First-principles data

Q: What does r2SCAN give for La2InSi2 (Pbam) (r2SCAN structure, axes c < a < b)?
A: The product ρλ of resistivity and mean free path (constant mean free path, along a) is 66.3 ×10⁻¹⁶ Ω m², the product ρλ of resistivity and mean free path (constant mean free path, along b) is 47.4 ×10⁻¹⁶ Ω m², the product ρλ of resistivity and mean free path (constant mean free path, along c) is 18.1 ×10⁻¹⁶ Ω m² and the product ρλ of resistivity and mean free path (constant mean free path, from the conductivity's mean over directions) is 32.8 ×10⁻¹⁶ Ω m².

Q: What does ωB97M(2)//PBE0-D3(BJ) give for the gas-phase reaction Pt(CH3)2(cod) → Pt(CH3)(cod) + CH3 (cod: 1,5-cyclooctadiene) (remark: not checked against measurements)?
A: The reaction enthalpy at 298 K is 309.2 kJ/mol.

Q: What does optB88-vdW//rev-vdW-DF2 give for the surface reaction TiBr4* + H* ⟶ TiBr3* + HBr* on the N/Ti-terminated TiN(100) slab (remark: the same calculation in rev-vdW-DF2 missed its lab check; freeing the products takes more than this barrier; only an estimate, as no saddle converged; a reactant or product has no intact minimum)?
A: The activation barrier from the separately adsorbed reactants is 2.00 eV.

Q: What does r2SCAN give for an O atom (neighbours Zn at 1.89 Å (which has 5 O), Zn at 1.95 Å (3 O), In at 2.05 Å (6 O); 2.84 Å from the defect) at an O vacancy holding two H (charge 0; as two H on metals; the missing O was bonded to 3 In and 1 Zn; nearest metals In at 2.1 Å, In at 2.3 Å, Zn at 2.3 Å, In at 2.4 Å and Zn at 2.9 Å) in amorphous InGaZnO4 (remark: such values missed their lab check; a learned potential made the glass; includes a lasting rearrangement of the glass)?
A: The quadrupole coupling C_Q of ¹⁷O is 4.47 MHz and the field-gradient asymmetry η is 0.61.

Q: What does PBE0-D3(BJ) on r²SCAN+rVV10 geometries give for the reaction Si-O + HCl → Si-Cl + H-O of one molecule with one Si-O bond in methyl-terminated OSG (SiCOH) with Me/Si ≈ 0.67 (Si27C18O45H54 cell) (one 1.64 Å bond chosen for a low-energy final state, first coordination shell 3 O + 1 C around the attacked Si and 2 Si around the leaving O, whose bond angle is 140°) (remark: the same calculation in r2SCAN+rVV10 missed its lab check on reaction energies; the glass is a bond-switching model)?
A: The reaction energy (from the free gas and the empty glass, negative if favourable) is -0.23 eV.

Q: What does harmonic transition-state theory on RPBE//rev-vdW-DF2 give for the surface reaction Ti(CH3)Cl(a) → TiCl(a) + CH3(a) over Al-terminated TiAl(110) (γ phase) (remark: may include the slab's own magnetism)?
A: The log10 of the forward rate constant in s⁻¹ (200 °C) is 3.6, the log10 of the forward rate constant in s⁻¹ (300 °C) is 5.3 and the log10 of the forward rate constant in s⁻¹ (400 °C) is 6.6.

Task: estimate the HSE06 result for charge-compensated In-doped tetragonal ZrO2 (P42/nmc) with In on 12.5% of cation sites and vacancies on 3.12% of O sites (σ = 0, single SQS configuration, Zr28In4O62) (remark: not checked against measurements).
Answer: mean optical permittivity 4.65

Task: estimate the r²SCAN ΔSCF on r²SCAN+rVV10 geometries result for an F atom (bonded to Al of the surface; F-surface Al 1.66 Å) of reacted MoF6 (split into F4Mo (on Al and O) and 2 × F (on Al)) on Al2O3(0001) (α phase, clean surface) (adsorbate coverage of 0.73 per nm²) (remark: not checked against measurements; other products may be lower).
Answer: core-level F 1s binding-energy shift (relative to F bonded to Mo in gaseous MoF6) -4.25 eV, initial-state part of the F 1s shift (relative to F bonded to Mo in gaseous MoF6) -4.52 eV and final-state (screening) part of the F 1s shift (relative to F bonded to Mo in gaseous MoF6) 0.27 eV

Q: What does CCSD(T)//ωB97X-D3(BJ) give for gaseous ScCl2 (name: scandium dichloride) (remark: not checked against measurements)?
A: The vertical ionization energy is 7.52 eV and the adiabatic ionization energy is 6.92 eV.

Task: estimate the optB88-vdW//r²SCAN+rVV10 result for the reaction O-H* + Ru(EtCp)(dmpd) → O-Ru(EtCp)* + Hdmpd (Ru(EtCp)(dmpd) = (2,4-dimethylpentadienyl)(ethylcyclopentadienyl)ruthenium) at a full inhibitor layer of acetic acid (bound by AcOH + OH* → C2H3O2* + H2O; 0.7 per nm²) on methylated a-SiO2 (SiOCH model) with 2.8 Si-CH3 and 1.4 OH per nm² (surface cell area 1.45 nm²) (remark: not checked against measurements; one patch of a glass that a learned potential made; the slab may have a lower form; the top may be a constrained point on the way into the layer).
Answer: transition-state energy (relative to the separated reactants) 0.58 eV, activation barrier (from the adsorbed state) 1.48 eV and shift of the transition-state energy by the inhibitor (inhibited less uninhibited surface, each at its best site) 0.46 eV

Task: estimate the HISS + transition-state theory with r²SCAN prefactors result for a V_O+2H complex in a-InGaZnO (In:Ga:Zn = 1:1:4) (averaged across sites) (remark: a learned potential made the glass; not checked against measurements).
Answer: log10 of the lowest-barrier hop's rate per second (charge 0, from two H on metals to one H on metal and a hydroxyl, at 100 °C) -9.9, log10 of the lowest-barrier hop's rate per second (charge 0, from two H on metals to one H on metal and a hydroxyl, at 250 °C) -3.5 and log10 of the lowest-barrier hop's rate per second (charge 0, from two H on metals to one H on metal and a hydroxyl, at 400 °C) 0.2

Q: What does transition-state theory on rev-vdW-DF2//r²SCAN+rVV10 give for the reaction N-H* + Ru(EtCp)2 → N-Ru(EtCp)* + EtCpH (Ru(EtCp)2 = bis(ethylcyclopentadienyl)ruthenium) at a full inhibitor layer of CF3COOH (bound by CF3COOH + NH2* → C2O2F3* + NH3; 3.4 per nm²), less one molecule per cell, on a-Si3N4 with an areal density of 4.3 per nm² for NH2 and 4.3 per nm² for NH (10 Pa gas pressure, 1.16 nm² cell) (remark: not checked against measurements; its edge-sharing tetrahedra may be unusually reactive; one patch of a glass that a learned potential made; the slab has a lower form; with estimated vibrations)?
A: The log10 of the net rate per site in s⁻¹, ignoring competing reactions (150 °C) is -27.2, the log10 of the net rate per site in s⁻¹, ignoring competing reactions (250 °C) is -22.3 and the log10 of the net rate per site in s⁻¹, ignoring competing reactions (350 °C) is -18.9.

Task: estimate the r²SCAN+rVV10//rev-vdW-DF2 result for the decomposition of surface-bound CH3N(C)CH2C to surface-bound CH3N(C)CHC and hydrogen adatom on Ni(111) (remark: not checked against measurements).
Answer: reaction energy (each species adsorbed separately) -0.06 eV

Task: estimate the RPBE//rev-vdW-DF2 result for SiCH2CHCH2(ads) → CH2CHCH2(ads) + Si(ads) on CoSi(100) (Co/Si termination).
Answer: activation barrier from the adsorbed reactant 0.86 eV

Q: What does rev-vdW-DF2 give for Ta_Al in IrAl(110) (Al/Ir-terminated, site depth 4.4 Å) (remark: this method missed its lab check on pure metals)?
A: The substitution energy (Ta taken from solid Ta, Al returned to solid Al) is 1.30 eV.

Task: estimate the r2SCAN result for a freestanding nanowire (growth direction [0001], diameter 0.87 nm) of tantalum nitride (TaN) (P-6m2) (modeled as a periodic Ta8N8 cell of 16 atoms) (remark: this method missed its lab check on elements' work functions; magnetic here, unlike the bulk, perhaps spuriously).
Answer: work function 4.26 eV

Q: What does ωB97X-D3(BJ) give for the gas-phase reaction Si(CH3)3(OCH3) + Si(NH2)4 → Si(CH3)3(NHSi(NH2)3) + CH3OH (second reactant: a molecular model of an amino group; surface modeled: silicon nitride)?
A: The reaction entropy at 298 K and 1 bar is -2.1 J/(mol K) and the zero-point contribution to the reaction enthalpy is -0.6 kJ/mol.

Task: estimate the ωB97M-V/SMD//B3LYP-D4 result for Ta–O bond cleavage in TaO(OH)2-OTaO(OH)2 (a cluster model of Ta2O5) by HF in aqueous solution (1 M etchant, 3 more waters treated explicitly, bond from the metal to the incoming group forms first) (remark: this method missed its lab check; includes the metal's uptake of water; the metal may hold too few waters; forms with a further bridge, which can be much lower, were left out).
Answer: electronic energy of the reactant complex relative to the separated reactants -102.8 kJ/mol, electronic energy of the first transition state relative to the separated reactants (Ta-F forms) -93.5 kJ/mol, electronic energy of the first intermediate relative to the separated reactants (with the bond whole and a new group other than water on the metal) -196.7 kJ/mol, electronic energy of the second transition state relative to the separated reactants (2 H transfers) -121.7 kJ/mol, electronic energy of the second intermediate relative to the separated reactants (with the bond whole and a new group other than water on the metal) -176.9 kJ/mol and electronic energy of the third transition state relative to the separated reactants (Ta-O breaks) -106.4 kJ/mol

Q: What does r²SCAN + spin-orbit coupling give for YPt2In (P63/mmc) (r2SCAN structure)?
A: The mean Fermi velocity is 5.84 ×10⁵ m/s.

Task: estimate the transition-state theory on optB88-vdW//r²SCAN+rVV10 result for tricarbonyl(trimethylenemethane)ruthenium adsorbed on a full inhibitor layer of acetic acid (bound by AcOH + OH* → C2H3O2* + H2O; 3.4 per nm²) on amorphous WO3 with 4.1 OH per nm² (a model of tungsten's native oxide) (1.46 nm² cell) (remark: not checked against measurements; one patch of a glass that a learned potential made; with estimated vibrations).
Answer: Arrhenius activation energy of molecular desorption (250 °C) 0.74 eV, log10 of the rate constant of molecular desorption in s⁻¹ (150 °C) 8.7, log10 of the rate constant of molecular desorption in s⁻¹ (250 °C) 10.4 and log10 of the rate constant of molecular desorption in s⁻¹ (350 °C) 11.5

Q: What does CCSD(T)//ωB97X-D3(BJ) give for HI(g) + e⁻ → I(g) + H⁻(g) (remark: not checked against measurements)?
A: The thermochemical threshold energy at 0 K is 2.24 eV.

Q: What does PBEsol on r²SCAN+rVV10 geometries give for Ruddlesden-Popper Sr3Ti2O7 with 1 Sr replaced by La and 1 Ti replaced by Al per 2 formula units (lowest arrangement found, stress-free, space group Amm2, the ideal Ruddlesden-Popper cell's axes a ≤ b) (remark: this method missed its lab check)?
A: The optical permittivity along a is 5.19, the optical permittivity along b is 5.19 and the optical permittivity along c is 5.07.

Q: What does DD-r²SCAN give for Cd on Al's site in wurtzite AlN (P63mc) (in its lowest form at each charge) (remark: not checked against measurements)?
A: The lowest principal value of the elastic dipole (positive if it expands the crystal) (charge 0) is 10.6 eV, the middle principal value of the elastic dipole (positive if it expands the crystal) (charge 0) is 15.8 eV and the highest principal value of the elastic dipole (positive if it expands the crystal) (charge 0) is 15.8 eV.

Task: estimate the r2SCAN result for a Ga atom (bonded to 5 O; 3.14 Å from the defect) at interstitial H (charge +1; as a hydroxyl; nearest metals Zn at 2.4 Å, In at 2.5 Å, In at 2.8 Å, Ga at 2.9 Å and Zn at 2.9 Å) in non-crystalline In–Ga–Zn oxide with [In]:[Ga]:[Zn] = 1:3:2 (remark: not checked against measurements; a learned potential made the glass; without the cell's charged background, about 0.2 eV higher per unit of positive charge; with the core hole its sign may differ).
Answer: initial-state Ga 1s binding-energy shift (relative to its element's mean in the defect-free film) -0.19 eV and initial-state Ga 1s binding-energy shift (relative to the same atom without the defect) 0.01 eV

Task: estimate the transition-state theory with Eckart tunneling on PW6B95-D3(BJ)//ωB97X-D3(BJ) result for the gas-phase abstraction Ir(EtCp)(cod) + H → Ir(cyclo[CH2CH2CHCHCH2CHCHCH])(EtCp) + H2 (cod: 1,5-cyclooctadiene) (remark: not checked against measurements).
Answer: log10 of the rate constant in cm³ molecule⁻¹ s⁻¹ (100 °C, high-pressure limit) -11.6, log10 of the rate constant in cm³ molecule⁻¹ s⁻¹ (200 °C, high-pressure limit) -11.4, log10 of the rate constant in cm³ molecule⁻¹ s⁻¹ (300 °C, high-pressure limit) -11.3 and log10 of the rate constant in cm³ molecule⁻¹ s⁻¹ (400 °C, high-pressure limit) -11.1

Task: estimate the r2SCAN result for the H_i–S_Cu defect pair in copper (Cu) (Fm-3m) (separated by 3.19 Å, 3 host atoms adjacent to both, 6 Cu around H, 108-site supercell).
Answer: displacement of S off the lattice site 0.15 Å

Q: What does r²SCAN + spin-orbit coupling give for CaC2-type yttrium dicarbide (remark: not checked against measurements)?
A: The electron-phonon coupling constant λ is 0.571, the transport electron-phonon coupling constant λ_tr (along a) is 0.735, the transport electron-phonon coupling constant λ_tr (along c) is 0.622 and the logarithmic average phonon energy ω_log is 24.7 meV.

Task: estimate the RPBE on r²SCAN+rVV10 geometries result for one Cr atom on a free-standing 1H-MoTe2 sheet with an O impurity on one Te site of the upper surface (remark: not checked against measurements; assumes that the spin changes freely).
Answer: barrier to pass through the sheet from its deepest site 1.48 eV

Task: estimate the PBEsol result for C segregated to the coincidence interface between Cu(111) and Ru(0001) (one solute atom per 0.72 nm², with Ru strained -2.7% and -2.7% to fit a 13:12 surface-cell match at 16.1° rotation) (remark: the same calculation in r2SCAN missed its lab check; an idealized interface, with no sites tried inside the Ru; the conductor would break within itself first).
Answer: Rice-Wang change in the work of separation per solute atom (negative if embrittling) (solute on the Cu fracture surface) 1.69 eV

Q: What does r²SCAN ΔSCF on HSE06 geometries give for a Si atom (bonded to 1 H at 1.55 Å and 3 O at 1.60 to 1.63 Å; bonded to the added H; 0.8 Å into the amorphous SiO2 from the interface) at an O vacancy with added 2 H (charge +2; 0.1 Å into the monoclinic HfO2 from the interface) in a stack of monoclinic HfO2(001) on amorphous SiO2 (remark: atoms' shifts narrowly missed their lab check; one small model of the interface; the frozen core made Si's shifts 12% too large in test molecules)?
A: The core-level Si 2p binding-energy shift (relative to the same atom without the defect) is 0.74 eV.

Q: What does ωB97X-D3(BJ) give for the gas-phase reaction WF6 + SiH3NHSiH3 → W(N(SiH3)2)F5 + HF (second reactant: a molecular model of an imide bridge; surface modeled: silicon nitride)?
A: The reaction entropy at 298 K and 1 bar is -21.1 J/(mol K) and the zero-point contribution to the reaction enthalpy is -5.6 kJ/mol.

Q: What does r²SCAN+rVV10 give for the polar orthorhombic Hf0.5Zr0.5O2 (Pca2_1) (101) surface (polar axis c, bare, lowest termination found, mean of both sides, with O²⁻ added on the polarization's positive face and O²⁻ taken off on its negative one) (remark: not checked against measurements)?
A: The surface energy is 2.07 J/m².